Computed values

K2TeBr4 (I4/mmm) was studied in DFT-r2SCAN, where its electron band mass equals 0.60 m₀.

Within PBEsol+DMFT, a (100) slab of Co3B (tricobalt boride) (Pnma) (slab thickness = 5.1 Å) is found to have a largest lasting magnetic moment of any d shell in the paramagnetic regime of 1.327 Bohr magnetons, a largest instantaneous d-electron local moment of 1.772 Bohr magnetons and a quasiparticle mass enhancement factor m*/m_b of 2.771.